First-principles data

When strontium lanthanum yttrium selenide (SrLaYSe<sub>4</sub>) [#24] is calculated with HSE, the formation energy per atom is -2.20 eV/atom. When antiperovskite Ni<sub>3</sub>ZnN is calculated with r²SCAN, the formation energy per atom is -0.17 eV/atom.